Calculated properties

We ran PBEsol on a neutral La vacancy (next to 3 Au, 1 La and 12 Ni) in monoclinic La$_{3}$Ni$_{8}$Au in #8 (36-atom supercell, referenced to the pure elements) (remark: doubtful: a label or description may not fit the structure that was computed) and found that its formation energy is 1.63 eV.